## thermal (plasma-free) ALD of Rh on Rh(111), Rh(acac)(CO)2 + (CH3)2NNH2 chemistry, doses: 10 Pa for 2 s then 100 Pa for 10 s, with 5 s purges, acac: acetylacetonate
a mean-field microkinetic model on RPBE//rev-vdW-DF2 (worse than guessing on published processes) results
remark: this model missed its lab check; the model has no sink for the precursor's carbon, so any that stays limits growth; self-limited growth
net Rh gain per ALD cycle at a substrate temperature of 300 °C: 1.9 atoms/nm²
net Rh gain per ALD cycle at a substrate temperature of 400 °C: 2.3 atoms/nm²